1. amorphous SiO2 with 4.1×10¹⁴ OH/cm², reaction [C5H13O2Si]* + Mo(PhEt)2 → [C5H13O2Si]Mo(PhEt)* + PhEt (Mo(PhEt)2 = bis(ethylbenzene)molybdenum) at a full inhibitor layer of trimethoxy(propyl)silane (bound by Si(nPr)(OMe)3 + H* → SiC5H13O2* + CH4O; 2.8 per nm²), lateral cell area 1.45 nm², under 10 Pa of gas: transition-state theory on rev-vdW-DF2//r2SCAN+rVV10 (remark: not checked against measurements; from a constrained structure, not a true saddle; one patch of a glass that a learned potential made; the slab has a lower form; with estimated vibrations) Arrhenius activation energy for reaction from the adsorbed state (250 °C) 2.94 eV, log10 of the rate constant from the adsorbed state in s⁻¹ at 250 °C -15.6, base-10 logarithm of the reactive sticking coefficient, 250 °C -29.1